DFT results

harmonic transition-state theory on rev-vdW-DF2 gives *CH3CHNCH3 → *CH3CNCH3 + *H on theta-CuAl2(001) (Al-terminated) (remark: this method missed its lab check on barriers) a log10 of the rate constant of the forward reaction in s⁻¹ at 200 °C of 2.8, a log10 of the rate constant of the forward reaction in s⁻¹ at 300 °C of 4.7, a log10 of the rate constant of the forward reaction in s⁻¹ at 400 °C of 6.0, a log10(k_rev/s⁻¹) at 300 °C, per site at unit coverages of 9.5 and a log10 γ at 300 °C, γ = reaction probability per gas-surface collision of 0.0. LAK on r²SCAN geometries gives a Zn atom (bonded to 4 O; to 5 O without the defect; 2.57 Å from the defect) at interstitial H (charge -1; as a hydroxyl; nearest metals Ga at 2.4 Å, In at 2.5 Å, Zn at 2.6 Å, In at 2.7 Å and Zn at 2.7 Å) in InGaZnO4 (amorphous, quench rate = 270 K/ps) (remark: such values missed their lab check; a learned potential made the glass; it may ionize in a larger cell; metals trap two of the electrons, and in HSE06 such forms are almost never as stable as charge +1; includes a lasting rearrangement of the glass) a C_Q(⁶⁷Zn) of 38.5 MHz. a collision-limit estimate on PBE0-D3(BJ) with Lindemann falloff predicts that the gas-phase reaction AlH(CH3)2 → Al(CH3)2 + H (remark: not checked against measurements) has a log10 of an upper bound on the rate constant in s⁻¹ at 300 °C, in 100 Pa of N2 of -14.2. hybrid DFT (HSE06) gives a regular Si-Si bond near the SiO2/strained-Si0.5Ge0.5(001) interface (lattice-matched in plane to Si) (1.6 Å into the Si0.5Ge0.5 from interface 1, total charge 0, reaction: Si-Si + HF → Si-F + H-Si) (remark: one path at one site in one model; not checked against measurements) a forward energy barrier of 2.06 eV.